Ag$_{4}$Sr$_{3}$BaP$_{2}$As$_{2}$ [Cm, No. 8]
functional: PBEsol
formation energy per atom: -0.79 eV atom⁻¹

In$_{2}$Ag$_{2}$SSe$_{3}$ [C2, No. 5]
functional: r2SCAN+rVV10
formation energy per atom: -0.53 eV atom⁻¹

GaMn$_{2}$W [Fm-3m, No. 225]
functional: HSE06
density of states within about 0.2 eV of the Fermi energy: 0.376 states/eV per atom
spin polarisation near the Fermi level: -40.32 %
maximum atom-resolved spin moment: 3.835 μB

SbAlF$_{6}$ [R-3, No. 148], constrained to the IrAlF$_{6}$ lattice
functional: HSE06
lowest q = 0 optical phonon frequency ν$_{opt}$ (minus sign if imaginary): 115.9 cm⁻¹